DFT results

Mn4Al5Pb [P4/nmm, no. 129] by r2SCAN meta-GGA → mass per unit volume 5.70 g/cm^3, energy above the lowest-energy combination of other phases 52 meV atom⁻¹, cohesive energy of the solid 3.59 eV/atom, N(EF) 0.41 per eV per atom
Ni2Cu2Zn3Sn [Pn-3m, no. 224] by r2SCAN meta-GGA → atomic volume 13.1 Å³ per atom
Mg3Zn5Pt4O16 [Cm] by HSE06 hybrid DFT → enthalpy of formation -1.40 eV/atom
Mg5ZnO6 [C2/m, no. 12] by r2SCAN meta-GGA → magnetic moment 0.00 μB per atom